{"compound": "wurtzite-structured ZnO(10-10) with no adsorbates", "system": "reaction AlMe3 → AlMe2* + Me* (dissociative adsorption), lateral cell area of 1.34 nm²", "method": "HSE06-D3(BJ)//r²SCAN+rVV10", "remark": "not checked against measurements", "reactant adsorption energy (negative if bound) [eV]": -2.57, "reaction energy from separated reactants to product [eV]": -1.10, "best-site reaction energy, separated reactants to product (best of the sites found) [eV]": -2.84}
{"compound": "AlN(0001) surface with spectator H adatoms away from the reaction site", "system": "reaction GeH4(g) + NH2* → NH(GeH3)* + H2(g) (exchange with a surface group; the two bonds swap partners) at a surface Al atom, 0.75 ML H coverage, H on an adjacent Al, 1.00 nm² surface cell", "method": "r²SCAN+rVV10", "remark": "not checked against measurements; the surface rearranged as it relaxed", "reactant adsorption energy (negative if bound) [eV]": -0.83, "reaction energy ΔE, separated reactants → separated products [eV]": 0.33, "ΔE_rxn from the separated reactants to the adsorbed products, prior to desorption [eV]": -0.05, "ΔE_des of the gaseous product [eV]": 0.39}